* bare (111)-oriented aluminum surface, ordered monolayer of the phosphonic acid C6H6F9O3P (R-PO(OH)2 → RPO3H* + ½ H2, R = 1H,1H,2H,2H-perfluorohexyl): r2SCAN+rVV10 on rev-vdW-DF2 geometries (remark: this kind of calculation missed its lab check) energetically most favorable coverage on a per-molecule basis (out of 2.42, 2.9 and 3.63) 3.63 molecules/nm²